{"formula": "BaBAsS4", "sg": "Pnma", "case": "(100) surface, ending in S over BAs, 2 S and S", "xc": "r2SCAN+rVV10", "offset of occupied surface levels above the VB edge [eV]": 0.55, "mean in-plane tensile surface stress [N/m]": 0.0}
{"formula": "(001)-oriented Rb₂S₅ surface", "sg": "P2₁2₁2₁", "case": "top layer S, then RbS, from the bulk band edges", "xc": "HSE06", "valence band maximum below the vacuum level [eV]": 5.16}
{"formula": "monoclinic HfO₂", "sg": "P2₁/c", "case": "Si–Nb defect pair (Si(Hf)–Nb(Hf))", "xc": "HSE06", "ε(-/2-) − Ev [eV]": 4.88, "Ec − ε(-/2-) [eV]": 0.81, "ε(2-/3-) − Ev [eV]": 5.23, "Ec − ε(2-/3-) [eV]": 0.46}
{"formula": "(101)-oriented EuC₂ surface", "sg": "I4/mmm", "case": "top layer half a plane of C, then half a plane of C and Eu", "xc": "r2SCAN", "sphere-integrated magnetisation of the outermost europium atoms [Bohr magnetons]": 6.54}
{"formula": "SrRh₂Ge₂", "sg": "I4/mmm", "case": "dilute B at the Ge position", "xc": "r2SCAN", "ΔH_soln (at solute saturation) [eV]": 0.40, "solute-induced volume change [Å³ per solute atom]": -4.5}
{"formula": "(001)-oriented Sr₂Cu₃O₄Br₂ surface", "sg": "I4/mmm", "case": "top layer half a plane of Br, then Sr, from the bulk band edges", "xc": "r2SCAN", "CBM depth below vacuum [eV]": 5.35}
{"formula": "CuZr2S4", "sg": "Fd-3m", "case": "(110) surface, ending in ZrS1.5 (out of ZrS2) over CuZrS2 and, on the other side, ending in 0.5 S (out of ZrS2) over CuZrS2", "xc": "r2SCAN", "average surface formation energy [J/m2]": 0.99, "mean tensile surface stress τ (in-plane average) [N/m]": -0.2}
{"formula": "Nb₄N₅", "sg": "I4/m", "case": "neutral Nb vacancy, Nb-rich", "xc": "r2SCAN", "formation energy of the unrelaxed defect [eV]": 4.78, "variation of the total magnetic moment [Bohr magnetons]": 0.0}
{"formula": "Ag₂Ga₂TeS₃", "sg": "C2", "case": "Mg at the Ga position, defect formation energy minimized over growth conditions", "xc": "r2SCAN with HSE06 band edges", "defect formation enthalpy with the Fermi energy at midgap [eV]": 0.77}
{"formula": "Ruddlesden-Popper SrLa₂Al₂O₇", "case": "Mg at the Al position", "xc": "r2SCAN with HSE06 band edges", "remark": "further charges may be stable", "number of unpaired electrons in the 0 charge state": 1, "number of unpaired electrons in the -1 charge state": 0.00}
{"formula": "ordered Cd₀.₂₅Zn₀.₇₅Se", "sg": "Amm2", "case": "Se antisite on the Cd site", "xc": "r2SCAN+rVV10 with HSE06 band edges", "remark": "further charges may be stable", "ε(2+/+) − Ev [eV]": 0.22, "Ec − ε(2+/+) [eV]": 1.81, "ε(+/0) − Ev [eV]": 0.52, "donor ionization energy (+/0) [eV]": 1.51, "ε(0/2-) − Ev [eV]": 1.71, "Ec − ε(0/2-) [eV]": 0.32}
{"formula": "Ag2CdSiS4", "sg": "Pmn21", "case": "Cd vacancy, in the growth that favours it most", "xc": "r2SCAN with HSE06 band edges", "remark": "further charges may be stable", "E_f(q = +2, EF = E_VBM) [eV]": 1.83, "E_f(q = 0, EF = E_VBM) [eV]": 1.73, "E_f(q = -1, EF = E_VBM) [eV]": 1.83, "E_f(q = -2, EF = E_VBM) [eV]": 2.75}
{"formula": "Y₃CuO₆", "sg": "P1̄", "case": "Cu interstitial", "xc": "r2SCAN with HSE06 band edges", "remark": "further charges may be stable", "ε(3+/2+) − Ev [eV]": 0.52, "Ec − ε(3+/2+) [eV]": 1.74, "ε(2+/+) − Ev [eV]": 1.48, "Ec − ε(2+/+) [eV]": 0.78}
{"formula": "SnNbS₂", "sg": "P6₃/mmc", "case": "neutral Nb vacancy, Nb-rich", "xc": "r2SCAN", "formation energy of the unrelaxed defect [eV]": 5.37, "variation of the total magnetic moment [Bohr magnetons]": 0.0}
{"formula": "(100)-oriented BaZnOS surface", "sg": "Cmcm", "case": "top layer BaZnOS, then BaZnOS", "xc": "r2SCAN", "E_CBM − ESS (lowest unoccupied surface state) [eV]": 0.24, "mean in-plane tensile surface stress [N/m]": -0.6}
{"formula": "(101̄0)-oriented SrLaZn₂Si₂ surface", "sg": "P3̄m1", "case": "top layer half a plane of SrLa, then ZnSi", "xc": "r2SCAN", "workfunction [eV]": 2.08}
{"formula": "Er₂MgSe₄ spinel", "case": "Se interstitial", "xc": "r2SCAN+rVV10 with HSE06 band edges", "zero-phonon transition energy for electron capture by the q = +1 defect [eV]": 1.76, "relaxation energy E_rel (electron capture, initial charge +1) [eV]": 0.38, "average phonon energy for electron capture in charge state +1 [meV]": 20, "lower bound on the Huang–Rhys factor S for electron capture in charge state +1": 18.9, "classical electron capture barrier for charge state +1 [eV]": 1.24, "emission peak energy for radiative electron capture in charge state +1 [eV]": 1.38}
{"formula": "zinc-blende Si₀.₅Ge₀.₅", "case": "germanium divacancy (V(Ge)–V(Ge)), modeled as an ordered alloy", "xc": "HSE06", "remark": "v_Ge–v_Ge(0) can rearrange into a lower defect; shallow levels aren't counted", "highest stable q [e]": 0}
{"formula": "Zn5SeS4", "sg": "I-4m2", "case": "Al on Zn's site, site 4e at 0 0 0.4, in the growth that favours it most", "xc": "r2SCAN with HSE06 band edges", "E_f(q = +1, EF = E_VBM) [eV]": -1.79, "E_f(q = 0, EF = E_VBM) [eV]": 1.22, "E_f(q = -1, EF = E_VBM) [eV]": 4.72}
{"formula": "cubic Y₂O₃", "sg": "Ia3̄", "case": "Si–Hf defect pair (Si(Y)–Hf(Y))", "xc": "HSE06", "remark": "some electrons of Si_Y(-2) may be the host's own", "Eb (Fermi level at the conduction band minimum, > 0 is attractive) [eV]": 0.47}
{"formula": "C", "case": "Pt migration by the interstitial mechanism, diamond-cubic, charge 0", "xc": "HSE06", "3D migration barrier [eV]": 4.65}
{"formula": "Na₂Te₂O₅", "sg": "C2/c", "case": "C at the O position, at (0.15, 0.5, 0.25), Wyckoff 8f, defect E_form minimized over allowed chemical potentials", "xc": "r2SCAN with HSE06 band edges", "remark": "further charges may be stable", "E_f(q = +4, EF = E_VBM) [eV]": -0.47, "E_f(q = +3, EF = E_VBM) [eV]": -0.40, "E_f(q = +2, EF = E_VBM) [eV]": -0.01, "E_f(q = +1, EF = E_VBM) [eV]": 2.71, "E_f(q = 0, EF = E_VBM) [eV]": 5.25, "E_f(q = -1, EF = E_VBM) [eV]": 8.17}
{"formula": "4M-YSeF", "case": "N at the Se position, crystallographic site 2e, x/a = 0.59, y/b = 0.25, z/c = 0.77", "xc": "r2SCAN with HSE06 band edges", "acceptor ionization energy (0/-) [eV]": 0.89, "Ec − ε(0/-) [eV]": 2.16}
{"formula": "Ca2MgWO6", "sg": "P21/c", "case": "W vacancy", "xc": "DD-RSH-CAM", "remark": "further charges may be stable", "ε(2-/4-) − Ev [eV]": 4.25, "Ec − ε(2-/4-) [eV]": 1.90, "ε(4-/5-) − Ev [eV]": 4.61, "Ec − ε(4-/5-) [eV]": 1.54, "ε(5-/6-) − Ev [eV]": 4.67, "Ec − ε(5-/6-) [eV]": 1.49}